Calculated properties

Calculations on the band of the rock of CH3 bonded to Si (mixed with the Si-C stretch of CH3 bonded to Si; the 3rd highest in wavenumber of 3 such; one mode per cell) at the reacting site before the step O-H* + HfCl4 → O-HfCl3* + HCl on α-cristobalite SiO2(101) with 2.4 OSiMe3 and 2.4 OH per nm² (1.6 nm² cell) with rev-vdW-DF2 (remark: not checked against measurements; one of several forms of this termination) yield an IR band intensity per simulation cell (electric field along the surface normal) of 0.0 km/mol.